Simulation summary

anion-substituted WZ ZnO ([Se] = 4.17% of anions), relaxed lattice, Zn48O46Se2 simulation cell by r2SCAN+rVV10 -> mean Born effective charge of zinc at right angles to the c axis 2.09 e, mean transverse (Born) effective charge Z*T of Zn for displacement and polarization along c 2.17 e, mean Born effective charge of oxygen at right angles to the c axis -2.13 e, mean transverse (Born) effective charge Z*T of O for displacement and polarization along c -2.18 e, mean Born effective charge of selenium at right angles to the c axis -1.31 e, mean transverse (Born) effective charge Z*T of Se for displacement and polarization along c -1.86 e
polar o-Hf0.5Zr0.5O2 with 3.12% of the cations replaced by Zn and 1.56% of the O sites left vacant as compensation, (001) film, +2% biaxial strain, one Zr16Hf15ZnO63 SQS by r2SCAN+rVV10 -> Z*(Zn), mean 2.37 e, Z*(Hf), mean 5.22 e, Z*(Zr), mean 5.29 e, Z*(O), mean -2.62 e
tetragonal (P42/nmc) ZrO2 with Zn on 9.38% of the cation sites and compensating vacancies on 4.69% of the O sites, stress-free, one quasi-random Zr29Zn3O61 cell by r2SCAN+rVV10 (remark: the tetragonal cell is distorted, and is tetragonal only on average) -> Z*(Zn), mean 2.32 e, Z*(Zr), mean 5.32 e, Z*(O), mean -2.64 e
Mg-substituted wurtzite ZnO (25% of all cation sites) with substitution limited to every second c-plane cation layer, relaxed lattice, Zn36Mg12O48 simulation cell by r2SCAN+rVV10 -> mean Born effective charge of zinc at right angles to the c axis 2.05 e, mean transverse (Born) effective charge Z*T of Zn for displacement and polarization along c 2.05 e, mean Born effective charge of magnesium at right angles to the c axis 1.86 e, mean transverse (Born) effective charge Z*T of Mg for displacement and polarization along c 2.03 e, mean Born effective charge of oxygen at right angles to the c axis -2.00 e, mean transverse (Born) effective charge Z*T of O for displacement and polarization along c -2.05 e
wz-ZnS with a cation-site Mg concentration of 8.33%, fully relaxed, single Zn44Mg4S48 SQS by r2SCAN+rVV10 -> mean Born effective charge of zinc at right angles to the c axis 1.92 e, mean transverse (Born) effective charge Z*T of Zn for displacement and polarization along c 2.01 e, mean Born effective charge of magnesium at right angles to the c axis 1.94 e, mean transverse (Born) effective charge Z*T of Mg for displacement and polarization along c 2.03 e, mean Born effective charge of sulfur at right angles to the c axis -1.92 e, mean transverse (Born) effective charge Z*T of S for displacement and polarization along c -2.02 e
wz-ZnO with a cation-site Ca concentration of 25%, (0001) film, -1% biaxial strain, one Zn36Ca12O48 SQS by r2SCAN+rVV10 -> mean Born effective charge of zinc at right angles to the c axis 2.03 e, mean transverse (Born) effective charge Z*T of Zn for displacement and polarization along c 2.06 e, mean Born effective charge of calcium at right angles to the c axis 2.26 e, mean transverse (Born) effective charge Z*T of Ca for displacement and polarization along c 2.34 e, mean Born effective charge of oxygen at right angles to the c axis -2.09 e, mean transverse (Born) effective charge Z*T of O for displacement and polarization along c -2.13 e
wurtzite ZnO with Cd on 25% of the cation sites, (0001) film at +2% biaxial strain, one quasi-random Zn36Cd12O48 cell by r2SCAN+rVV10 -> mean Born effective charge of zinc at right angles to the c axis 2.17 e, mean transverse (Born) effective charge Z*T of Zn for displacement and polarization along c 2.14 e, mean Born effective charge of cadmium at right angles to the c axis 2.24 e, mean transverse (Born) effective charge Z*T of Cd for displacement and polarization along c 2.27 e, mean Born effective charge of oxygen at right angles to the c axis -2.19 e, mean transverse (Born) effective charge Z*T of O for displacement and polarization along c -2.17 e
wz-ZnO with a cation-site Mg concentration of 33.3%, (0001) film, +2% biaxial strain, one Zn32Mg16O48 SQS by r2SCAN+rVV10 -> mean Born effective charge of zinc at right angles to the c axis 2.04 e, mean transverse (Born) effective charge Z*T of Zn for displacement and polarization along c 2.06 e, mean Born effective charge of magnesium at right angles to the c axis 1.89 e, mean transverse (Born) effective charge Z*T of Mg for displacement and polarization along c 2.00 e, mean Born effective charge of oxygen at right angles to the c axis -1.99 e, mean transverse (Born) effective charge Z*T of O for displacement and polarization along c -2.04 e
wz-ZnO with a cation-site Ca concentration of 25%, fully relaxed, single Zn36Ca12O48 SQS by r2SCAN+rVV10 -> mean Born effective charge of zinc at right angles to the c axis 2.05 e, mean transverse (Born) effective charge Z*T of Zn for displacement and polarization along c 2.05 e, mean Born effective charge of calcium at right angles to the c axis 2.25 e, mean transverse (Born) effective charge Z*T of Ca for displacement and polarization along c 2.35 e, mean Born effective charge of oxygen at right angles to the c axis -2.10 e, mean transverse (Born) effective charge Z*T of O for displacement and polarization along c -2.13 e
monoclinic P21/c ZrO2 with 6.25% cation-site Zn doping and 3.12% of O sites vacant for charge compensation, fully relaxed, single Zr30Zn2O62 SQS by r2SCAN+rVV10 -> Z*(Zn), mean 2.43 e, Z*(Zr), mean 5.24 e, Z*(O), mean -2.62 e
wurtzite Al0.67Sc0.33N co-doped with Zn (8.33% of cation sites) and Ti (8.33% of cation sites), fully relaxed, single Al24Sc16Ti4Zn4N48 SQS by r2SCAN+rVV10 -> mean Born effective charge of zinc at right angles to the c axis 1.89 e, mean transverse (Born) effective charge Z*T of Zn for displacement and polarization along c 2.08 e, mean Born effective charge of nitrogen at right angles to the c axis -2.83 e, mean transverse (Born) effective charge Z*T of N for displacement and polarization along c -3.04 e
wurtzite Zn0.67Mg0.33O:Hf with 4.17% cation-site substitution and 4.17% of cation sites vacant for charge compensation, fully relaxed, single Zn28Mg16Hf2O48 SQS by r2SCAN+rVV10 -> mean Born effective charge of zinc at right angles to the c axis 2.01 e, mean transverse (Born) effective charge Z*T of Zn for displacement and polarization along c 2.06 e, mean Born effective charge of magnesium at right angles to the c axis 1.89 e, mean transverse (Born) effective charge Z*T of Mg for displacement and polarization along c 2.04 e, mean Born effective charge of hafnium at right angles to the c axis 3.77 e, mean transverse (Born) effective charge Z*T of Hf for displacement and polarization along c 4.62 e
wz-Zn0.67Mg0.33O with a cation-site Sr concentration of 4.17%, fully relaxed, single Zn30Mg16Sr2O48 SQS by r2SCAN+rVV10 -> mean Born effective charge of zinc at right angles to the c axis 2.01 e, mean transverse (Born) effective charge Z*T of Zn for displacement and polarization along c 2.05 e, mean Born effective charge of magnesium at right angles to the c axis 1.89 e, mean transverse (Born) effective charge Z*T of Mg for displacement and polarization along c 1.97 e, mean Born effective charge of strontium at right angles to the c axis 2.34 e, mean transverse (Born) effective charge Z*T of Sr for displacement and polarization along c 2.39 e
wurtzite ZnO:Hf with 2.08% cation-site substitution and 2.08% of cation sites vacant for charge compensation, fully relaxed, single Zn46HfO48 SQS by r2SCAN+rVV10 -> mean Born effective charge of zinc at right angles to the c axis 2.08 e, mean transverse (Born) effective charge Z*T of Zn for displacement and polarization along c 2.13 e, mean Born effective charge of hafnium at right angles to the c axis 3.89 e, mean transverse (Born) effective charge Z*T of Hf for displacement and polarization along c 4.76 e, mean Born effective charge of oxygen at right angles to the c axis -2.08 e, mean transverse (Born) effective charge Z*T of O for displacement and polarization along c -2.14 e
wurtzite Al0.67Sc0.33N with Zn on 8.33% of the cation sites and Hf on 8.33% of the cation sites, stress-free, one quasi-random Al24Sc16Hf4Zn4N48 cell by r2SCAN+rVV10 -> mean Born effective charge of zinc at right angles to the c axis 1.90 e, mean transverse (Born) effective charge Z*T of Zn for displacement and polarization along c 2.04 e, mean Born effective charge of nitrogen at right angles to the c axis -2.81 e, mean transverse (Born) effective charge Z*T of N for displacement and polarization along c -3.04 e
wz-ZnO with a cation-site Mg concentration of 50%, (0001) film, 0% biaxial strain, one Zn24Mg24O48 SQS by r2SCAN+rVV10 -> mean Born effective charge of zinc at right angles to the c axis 1.98 e, mean transverse (Born) effective charge Z*T of Zn for displacement and polarization along c 2.02 e, mean Born effective charge of magnesium at right angles to the c axis 1.87 e, mean transverse (Born) effective charge Z*T of Mg for displacement and polarization along c 1.95 e, mean Born effective charge of oxygen at right angles to the c axis -1.92 e, mean transverse (Born) effective charge Z*T of O for displacement and polarization along c -1.99 e
wurtzite ZnO co-doped with Li (25% of cation sites) and In (25% of cation sites), fully relaxed, single Zn24Li12In12O48 SQS by r2SCAN+rVV10 -> mean Born effective charge of zinc at right angles to the c axis 2.06 e, mean transverse (Born) effective charge Z*T of Zn for displacement and polarization along c 2.08 e, mean Born effective charge of lithium at right angles to the c axis 1.04 e, mean transverse (Born) effective charge Z*T of Li for displacement and polarization along c 1.04 e, mean Born effective charge of indium at right angles to the c axis 2.90 e, mean transverse (Born) effective charge Z*T of In for displacement and polarization along c 3.22 e
wurtzite ZnO with Li on 25% of the cation sites and Al on 25% of the cation sites, stress-free, one quasi-random Zn24Li12Al12O48 cell by r2SCAN+rVV10 -> mean Born effective charge of zinc at right angles to the c axis 1.98 e, mean transverse (Born) effective charge Z*T of Zn for displacement and polarization along c 2.06 e, mean Born effective charge of lithium at right angles to the c axis 1.02 e, mean transverse (Born) effective charge Z*T of Li for displacement and polarization along c 1.04 e, mean Born effective charge of aluminum at right angles to the c axis 2.62 e, mean transverse (Born) effective charge Z*T of Al for displacement and polarization along c 2.71 e
polar o-HfO2 with 9.38% of the cations replaced by Zn and 4.69% of the O sites left vacant as compensation, fully relaxed, single Hf29Zn3O61 SQS by r2SCAN+rVV10 -> Z*(Zn), mean 2.45 e, Z*(Hf), mean 5.13 e, Z*(O), mean -2.56 e